Calculated properties

1. Mn$_{3}$Pt (space group No. 221), +3% biaxial strain in the (110) plane: DFT-PBEsol (remark: doubtful) density 12.02 g/cm³, mean distance to the nearest neighbour 2.568 Å, shortest distance from Mn to its first shell of neighbours 2.568 Å, longest distance from Mn to its first shell of neighbours 2.616 Å, strain normal to the (110) plane 1.091 %
2. ReNbB2 (space group Amm2): DFT-r2SCAN density 11.80 g/cm³, mean distance to the nearest neighbour 2.093 Å, lattice constant a 3.093 Å, lattice constant b 3.200 Å, lattice constant c 8.551 Å, mean distance from the Nb site to its 6 nearest neighbours 2.356 Å
3. Sr$_{2}$CaZn$_{3}$ (space group No. 123): DFT-r2SCAN density 4.127 g/cm³, mean distance to the nearest neighbour 3.251 Å, lattice constant a 3.813 Å, lattice constant c 11.39 Å, mean distance from the Zn site to its first shell of neighbours 3.456 Å
4. BaPbNb$_{2}$N$_{2}$O$_{4}$ (space group No. 107): DFT-r2SCAN density 7.082 g/cm³, mean distance to the nearest neighbour 2.073 Å, lattice constant a 5.643 Å, lattice constant c 9.166 Å, mean distance from Pb to its 10 nearest neighbours 2.903 Å, mean distance from Ba to its 10 nearest neighbours 2.924 Å
5. scheelite LuNbO$_{4}$ (space group No. 88): DFT-r2SCAN density 7.731 g/cm³, mean distance to the nearest neighbour 1.944 Å, lattice constant a 5.134 Å, lattice constant c 10.82 Å, mean distance from the Nb site to its 4 nearest neighbours 1.876 Å
6. ordered SiTe$_{0.5}$S$_{1.5}$ (space group No. 5): DFT-r2SCAN density 3.017 g/cm³, mean distance to the nearest neighbour 2.203 Å, lattice constant a 10.38 Å, lattice constant b 5.683 Å, lattice constant c 6.058 Å, β of the conventional cell 120.4 °
7. Ti$_{4}$Ta$_{4}$SiGe$_{3}$ (space group No. 38): DFT-PBEsol density 9.700 g/cm³, mean distance to the nearest neighbour 2.608 Å, lattice constant a 5.314 Å, lattice constant b 5.314 Å, lattice constant c 14.08 Å, mean distance from the Ti site to its 5 nearest neighbours 2.672 Å
8. MgSc$_{2}$SiO$_{6}$ (space group No. 148): DFT-r2SCAN density 4.023 g/cm³, mean distance to the nearest neighbour 1.870 Å, lattice constant a 5.188 Å, lattice constant c 12.66 Å, mean distance from the Sc site to its 3 nearest neighbours 2.053 Å
9. ZnScIrPt (space group No. 216): DFT-r2SCAN density 13.51 g/cm³, mean distance to the nearest neighbour 2.708 Å, lattice constant a 6.254 Å, mean distance from the Zn site to its 8 nearest neighbours 2.708 Å
10. HfZrMoPt (space group No. 99): DFT-r2SCAN density 12.76 g/cm³, mean distance to the nearest neighbour 2.858 Å, lattice constant a 3.350 Å, lattice constant c 6.500 Å, mean distance from the Pt site to its 8 nearest neighbours 2.894 Å
11. Ru$_{3}$TiAl$_{2}$ (space group No. 164): DFT-r2SCAN density 8.202 g/cm³, mean distance to the nearest neighbour 2.585 Å, lattice constant a 4.274 Å, lattice constant c 5.182 Å, mean distance from Al to its 8 nearest neighbours 2.604 Å, mean distance from Ti to its 8 nearest neighbours 2.619 Å
12. rock-salt SnTe (space group Fm-3m), -0.75% uniaxial strain along [001]: DFT-PBEsol density 6.641 g/cm³, mean distance to the nearest neighbour 3.119 Å, shortest distance from Te to its first shell of neighbours 3.119 Å, longest distance from Te to its first shell of neighbours 3.142 Å, mean transverse strain 0.002 %; vs measured: unstrained SnTe (Fm-3m): density 6.48 g/cm³
13. body-centered cubic Au: DFT-r2SCAN density 18.64 g/cm³, mean distance to the nearest neighbour 2.835 Å, lattice constant a 3.274 Å, mean distance from Au to its 8 nearest neighbours 2.835 Å; vs measured: Au (native gold, Fm-3m): density 19.3 g/cm³
14. ZnO (space group F-43m), +2.4% uniaxial strain along [001]: DFT-HSE06 density 5.644 g/cm³, mean distance to the nearest neighbour 1.982 Å, shortest distance from O to its first shell of neighbours 1.982 Å, longest distance from O to its first shell of neighbours 1.982 Å, mean transverse strain -1.012 %; vs measured: unstrained ZnO (hexagonal, P63mc): density 5.7 g/cm³ (293 K)
15. CaLaNO (space group R3m): DFT-r2SCAN density 5.240 g/cm³, mean distance to the nearest neighbour 2.476 Å, lattice constant a 3.627 Å, lattice constant c 17.43 Å, mean distance from the Ca site to its 6 nearest neighbours 2.554 Å
16. GeSnO3 (space group R-3c): DFT-PBEsol density 6.386 g/cm³, mean distance to the nearest neighbour 2.097 Å, lattice constant a 5.607 Å, lattice constant c 13.71 Å, mean distance from the Ge site to its 3 nearest neighbours 2.219 Å
17. Si$_{2}$S$_{3}$ (space group No. 166): r²SCAN+rVV10 density 2.904 g/cm³, mean distance to the nearest neighbour 2.354 Å, lattice constant a 3.408 Å, lattice constant c 25.98 Å, mean distance from the Si site to its 6 nearest neighbours 2.402 Å
18. Ca$_{4}$LaYN$_{4}$ (space group No. 10): DFT-r2SCAN density 3.486 g/cm³, mean distance to the nearest neighbour 2.433 Å, lattice constant a 6.254 Å, lattice constant b 3.596 Å, lattice constant c 9.633 Å, β of the conventional cell 102.4 °
19. Ti$_{2}$CS (space group No. 160): DFT-r2SCAN density 4.660 g/cm³, mean distance to the nearest neighbour 2.236 Å, lattice constant a 3.178 Å, lattice constant c 17.08 Å, mean distance from the Ti site to its 3 nearest neighbours 2.157 Å; vs measured: Ti2CS (Ti2CS type, hexagonal, P63/mmc): density 4.644 g/cm³ (298 K, theoretical density from lattice constants)
20. Sb$_{2}$N$_{2}$TeSe (space group No. 2): rVV10 density 4.004 g/cm³, mean distance to the nearest neighbour 2.161 Å, lattice constant a 4.832 Å, lattice constant b 8.675 Å, lattice constant c 9.624 Å, mean distance from Te to its 2 nearest neighbours 2.865 Å
21. Ta$_{2}$Ga (space group No. 194): DFT-PBEsol density 14.51 g/cm³, mean distance to the nearest neighbour 2.669 Å, lattice constant a 4.588 Å, lattice constant c 5.420 Å, mean distance from the Ga site to its 11 nearest neighbours 2.838 Å
22. Al4P3Sb (space group I-42m): DFT-r2SCAN density 2.978 g/cm³, mean distance to the nearest neighbour 2.411 Å, lattice constant a 5.652 Å, lattice constant c 11.27 Å, mean distance from the Al site to its 4 nearest neighbours 2.448 Å
23. Mo3Sb (space group Pm-3n): DFT-r2SCAN density 10.32 g/cm³, mean distance to the nearest neighbour 2.620 Å, lattice constant a 5.090 Å, mean distance from the Sb site to its 12 nearest neighbours 2.845 Å
24. Li$_{2}$TeIBr$_{5}$ (space group No. 8): HSE06+D3 density 4.116 g/cm³, mean distance to the nearest neighbour 2.673 Å, lattice constant a 6.887 Å, lattice constant b 11.83 Å, lattice constant c 6.622 Å, β of the conventional cell 92.75 °